Calculated properties

Task: estimate the B2GP-PLYP-D3(BJ)//ωB97X-D3(BJ) result for gaseous HN3 (name: hydrazoic acid).
Answer: vertical ionization energy 10.91 eV and adiabatic ionization energy 10.80 eV

Task: estimate the B2GP-PLYP-D3(BJ)//ωB97X-D3(BJ) result for dissociative electron ionisation of isolated V(CF3)Cl3 to V(CF3)Cl2⁺ + Cl + 2e⁻ (cation rearranged) (remark: not checked against measurements).
Answer: thermochemical threshold energy at 0 K 11.23 eV

Task: estimate the DFT-r2SCAN result for P substituting for Al at the Σ5 (310)[001] symmetric tilt grain boundary in CsCl-type RhAl (substituting for Al 1.3 Å from the boundary plane, one solute atom per 0.84 nm²) (remark: not checked against measurements).
Answer: segregation energy from a substitutional site in bulk RhAl (negative if bound) -1.47 eV

Q: What does DFT-HSE06 give for La_Zr in an MIM capacitor (orthorhombic Hf0.5Zr0.5O2 insulator, TiN(111) electrodes) (2.5 Å from the electrode's outermost atomic layer at interface 1, bonded to 6 O, 6.3×10¹³ cm⁻²) (remark: one site in one model; run without spin)?
A: The number of Bader electrons that the electrode gains from the defect is 0.22 and the Bader charge of the La atom is 1.94 e.

Q: What does transition-state theory on rev-vdW-DF2//r2SCAN+rVV10 give for the reaction HfCp(NMe2)3 → C11H22HfN3* + H* (by C-H scission; HfCp(NMe2)3 = (cyclopentadienyl)tris(dimethylamido)hafnium) at a full inhibitor layer of thiophene (bound by thiophene → C4H4S*; 2.7 per nm²), less one molecule per cell, on W(110) (clean surface) (at a gas pressure of 10 Pa, in a 1.48 nm² simulation cell) (remark: not checked against measurements; from a constrained structure, not a true saddle; its electronic state is in doubt; the true top may be higher; with estimated vibrations)?
A: The log10 of the rate constant of the reaction from the adsorbed state in s⁻¹ (250 °C) is 8.8, the log10 of the reverse rate constant in s⁻¹ (250 °C) is 3.1 and the log10 of the reaction probability per collision (250 °C) is -2.8.

Q: What does one-shot HSE06 on r2SCAN+rVV10 orbitals and geometries give for a free-standing (100)-cut slab of Pbca TiO2 (brookite) containing 6 layers of metal atoms (hkl in the 9.2 × 5.4 × 5.1 Å cell setting, O → 2 Cl substitution at a coverage of 1 per 28 Å² on each surface) (remark: not checked against measurements; one-shot gaps come out too wide in this compound; the k-mesh can miss a band edge)?
A: The electron affinity (mean of both faces) is 4.99 eV and the theoretical band gap (counting any surface states) is 3.60 eV.

Q: What does rev-vdW-DF2//r2SCAN+rVV10 give for the reaction [C2H5O]* + Hf(NMe2)4 → NMe2* + [C2H5O]Hf(NMe2)3 (Hf(NMe2)4 = tetrakis(dimethylamido)hafnium) at a full inhibitor layer of ethanol (bound by EtOH → C2H5O* + ½ H2; 5.4 per nm²) on Co(0001) (clean surface) (simulation cell cross-section 1.47 nm²) (remark: not checked against measurements; the separated products may be too high)?
A: The reaction energy (from the separated reactants to the separated products) is 0.29 eV.

Q: What does DFT-PBEsol give for ferroelectric HfO2 (space group Pca2_1) doped with yttrium at 12.5% of the cation sites in clusters of neighboring atoms and compensated by vacancies at 3.12% of the oxygen sites (σ = 0, Hf28Y4O62 simulation cell, monodomain, direction 1 = longest axis, direction 3 = +P defined from the fluorite structure) (remark: not checked against measurements)?
A: The elastic constant C44 is 72 GPa, the elastic constant C55 is 58 GPa and the elastic constant C66 is 97 GPa.

Task: estimate the HSE06 on r2SCAN geometries result for a Ga atom (neighbours O at 1.82, 1.82, 1.85 and 1.86 Å; nearest metal In at 2.81 Å; 2.46 Å from the defect) at interstitial H (charge 0; as unbonded H; nearest metals Zn at 2.3 Å, Ga at 2.5 Å, Zn at 2.7 Å, Ga at 2.7 Å and In at 2.7 Å) in amorphous InGaZnO_x (In/Ga/Zn molar ratio 1/2/1) (remark: a learned potential made the glass; this form is never the stable one in HSE06).
Answer: net s spin on the atom (in its PAW sphere) -0.003 electrons, net p spin on the atom (in its PAW sphere) -0.004 electrons and net d spin on the atom (in its PAW sphere) 0.001 electrons

Q: What does optB88-vdW//rev-vdW-DF2 give for the reaction SiH3CH3* → SiH2CH3* + H* on Si-terminated MnP-type RhSi(011) (axes b < a < c) (remark: the same calculation in rev-vdW-DF2 missed its lab check)?
A: The activation barrier from the adsorbed reactant is 0.02 eV and the energy of the transition state relative to the gas-phase reactant is -0.44 eV.

Task: estimate the PBE0-D3(BJ) result for the gas-phase reaction Y(SH)3 → Y(SH)2 + SH.
Answer: Y-S distance to the leaving ligand in the reactant 2.544 Å, total Wiberg-Mayer bond order to the leaving ligand 1.01, relaxed force constant of the bond that breaks 155 N/m, Bader charge on the leaving ligand in the reactant -0.67 e and electronic dissociation energy to unrelaxed fragments 400 kJ/mol

Q: What does LDA on r2SCAN+rVV10 geometries give for an unsupported (011) nanosheet comprising 8 cationic layers of m-HfO2 (P21/c) (pristine surfaces, ε_biaxial = -3%) (remark: not checked against measurements)?
A: The surface energy (mean of both faces, relative to the equally strained crystal) is 1.89 J/m², the energy relative to the bulk monoclinic (P21/c) phase without strain is 554.3 meV per cation, the energy of the equally strained crystal that it was cut from relative to the bulk monoclinic (P21/c) phase without strain is 36.2 meV per cation and the magnitude of the difference between its faces' vacuum levels is 0.00 eV.

Q: What does harmonic transition-state theory on r2SCAN+rVV10//rev-vdW-DF2 give for the splitting of surface-bound NH2 into adsorbed NH and one hydrogen adatom on the silicon-terminated (112) face of tetragonal MoSi2 precovered with 9.7 nitrogen atoms per square nanometer (cell cross-section 1.24 nm^2) (remark: the same calculation in rev-vdW-DF2 missed its lab check on clean surfaces' barriers; the surface itself rearranges; the layer rearranges into a lower form than its reference; the layer has a lower arrangement that the search missed; the barrier may be too high, as the path starts above the reactants' lowest state; may include a further rebuilding of the surface; the barrier may be too low, as DFT didn't follow the whole path)?
A: The log10 of the backward rate constant in s⁻¹ (300 °C, per site at unit coverages) is -7.1.

Q: What does HSE06 on r2SCAN geometries give for an In atom (bonded to 5 O; 3.52 Å from the defect) at an O vacancy holding two H (charge 0; as two H on metals; the missing O was bonded to 1 In, 1 Ga and 1 Zn; nearest metals Zn at 1.5 Å, Ga at 2.0 Å, In at 2.2 Å, Ga at 2.8 Å and Zn at 3.7 Å) in amorphous InGaZnO_x (In/Ga/Zn molar ratio 2/1/1) (remark: such values missed their lab check, which had only other elements; a learned potential made the glass)?
A: The quadrupole coupling C_Q of ¹¹⁵In is -113 MHz.

Q: What does DFT-r2SCAN give for LaPd3S4 in Pm-3n (after r2SCAN structural relaxation)?
A: The product ρλ of resistivity and mean free path (constant mean free path) is 28.6 ×10⁻¹⁶ Ω m².

Q: What does scalar-relativistic r2SCAN give for a two-atom system of uncharged S and Ta in free space (energetically most favorable electronic state identified)?
A: The highest occupied orbital energy (0.6 Å apart) is -3.79 eV, the highest occupied orbital energy (0.7 Å apart) is -3.82 eV, the highest occupied orbital energy (0.8 Å apart) is -3.96 eV, the highest occupied orbital energy (0.9 Å apart) is -4.19 eV, the highest occupied orbital energy (1 Å apart) is -4.10 eV and the highest occupied orbital energy (1.1 Å apart) is -3.66 eV.